First-principles data

crystal & space group & method & remark & ω$_{max}$(Γ) [cm⁻¹] \\
\hline
cubic RhAsS & P2$_{1}$3, No. 198 & DFT-r2SCAN & without LO-TO splitting & 383 \\